{"compound": "AlB2P2As", "space_group": "P3m1, trigonal", "method": "SevenNet-l3i5 (machine-learned potential)", "remark": "doubtful: it relaxed to a cell whose proportions differ from the given one's by over 8%; without LO-TO splitting", "highest-frequency Γ mode without LO–TO splitting [1/cm]": 763}